First-principles data

We ran GGA-PBEsol on Pb2PtCaO6 in Cmmm (+1.5% uniaxial strain along [100]) (remark: doubtful: the average over energy may be far from the value at the Fermi level itself, and can even change the other way) and found that its D(E) averaged from about 0.2 eV below to about 0.2 eV above E_F is 0.304 states/eV per atom.

When ThCr2Si2-type Rh2SrAs2 (+3.6% uniaxial strain along [001]) is calculated with GGA-PBEsol, the D(E) averaged from about 0.2 eV below to about 0.2 eV above E_F is 0.529 states/eV per atom, the E_strain is 3.654 meV per atom and the tension-positive uniaxial stress is 1.896 GPa.